Computed values

Compound; Symmetry; System; Method; Result
Hf4AuZn; P4/mmm; 197Au Mössbauer spectrum; r2SCAN; "quadrupole splitting (QS) at the Au site -2.42 mm/s; main component Vzz of the EFG tensor at Au -22.8 ×10²¹ V/m²; (Vxx − Vyy)/Vzz at the Au site 0.00"
RbCdAuSe₂; Cmme; 197Au Mössbauer spectroscopy; r²SCAN+rVV10; "quadrupole splitting (QS) at the Au site -5.21 mm/s; main component Vzz of the EFG tensor at Au -47.6 ×10²¹ V/m²; (Vxx − Vyy)/Vzz at the Au site 0.45"
LaIrPd₂Al₄; R3̄m; 193Ir Mössbauer spectroscopy; r2SCAN; "quadrupole splitting (QS) at the Ir site 0.23 mm/s; main component Vzz of the EFG tensor at Ir 1.48 ×10²¹ V/m²; (Vxx − Vyy)/Vzz at the Ir site 0.00"
PdAu2Sn2Sb2; C2/m; 197Au Mössbauer spectrum; r2SCAN; "quadrupole splitting (QS) at the Au site 0.83 mm/s; main component Vzz of the EFG tensor at Au 7.78 ×10²¹ V/m²; (Vxx − Vyy)/Vzz at the Au site 0.02"
Zr₃IrGa₃; Cmcm; 193Ir Mössbauer spectroscopy; r2SCAN; "quadrupole splitting (QS) at the Ir site -1.90 mm/s; main component Vzz of the EFG tensor at Ir -12.0 ×10²¹ V/m²; (Vxx − Vyy)/Vzz at the Ir site 0.36"
ZrRhAu; I4mm; 197Au Mössbauer spectroscopy; r2SCAN; "quadrupole splitting (QS) at the Au site -2.52 mm/s; main component Vzz of the EFG tensor at Au -23.8 ×10²¹ V/m²; (Vxx − Vyy)/Vzz at the Au site 0.00"
LaPtAuCd₂; I4mm; 197Au Mössbauer spectroscopy; r2SCAN; "quadrupole splitting (QS) at the Au site -3.13 mm/s; main component Vzz of the EFG tensor at Au -29.5 ×10²¹ V/m²; (Vxx − Vyy)/Vzz at the Au site 0.00"
Au₂AgAl; I4/mmm; 197Au Mössbauer spectroscopy; r2SCAN; "quadrupole splitting (QS) at the Au site 0.41 mm/s; main component Vzz of the EFG tensor at Au 3.91 ×10²¹ V/m²; (Vxx − Vyy)/Vzz at the Au site 0.00"
RhAu₂In₂Bi₂; C2/m; 197Au Mössbauer spectroscopy; r2SCAN; "quadrupole splitting (QS) at the Au site -2.42 mm/s; main component Vzz of the EFG tensor at Au -22.2 ×10²¹ V/m²; (Vxx − Vyy)/Vzz at the Au site 0.43"
Y₃RuIr₂; P3̄m1; 193Ir Mössbauer spectroscopy; r2SCAN; quadrupole splitting (QS) at the Ir site 0.01 mm/s
Sr₈Au₂Sn; C2/m; 197Au Mössbauer spectroscopy; r2SCAN; "quadrupole splitting (QS) at the Au site -1.12 mm/s; main component Vzz of the EFG tensor at Au -10.3 ×10²¹ V/m²; (Vxx − Vyy)/Vzz at the Au site 0.44"
Au2NbAl; P4/mmm; 197Au Mössbauer spectrum; r2SCAN; "quadrupole splitting (QS) at the Au site -0.31 mm/s; main component Vzz of the EFG tensor at Au -2.92 ×10²¹ V/m²; (Vxx − Vyy)/Vzz at the Au site 0.00"